Simulation summary

When a (011)-oriented Bi₈In₃MoNb₄O₂₈ surface in P1 is calculated with r2SCAN meta-GGA, the surface energy is 0.8 J/m2.
When the (21-30) surface of Y3Ni2In3 in P-62m (no spin) is calculated with r2SCAN meta-GGA, the surface energy is 1.2 J/m2.
We ran r2SCAN meta-GGA on a (01-15)-oriented AsCePd₅ surface in R-3 and found that its surface energy is 1.4 J/m2.
We ran r2SCAN meta-GGA on the (010) surface of PdCrW2O8 in Cmmm and found that its surface energy is 0.4 J/m2.